rev-vdW-DF2//r2SCAN+rVV10 run on adsorption structure of HBr on bare, non-hydroxylated m-ZrO2(-111), non-dissociative adsorption, θ = 0.75 nm⁻² (remark: not checked against measurements; at best metastable, as a reacted form is lower in r2SCAN+rVV10) finished: Ead (negative values indicate attraction to the surface) = -0.39 eV
RPA@PBEsol//r2SCAN+rVV10 run on RuO4/α-quartz SiO2(0001) (bare, Si–O–Si-terminated), non-dissociative adsorption, θ = 0.70 nm⁻² (remark: not checked against measurements) finished: Ead (negative values indicate attraction to the surface) = -0.26 eV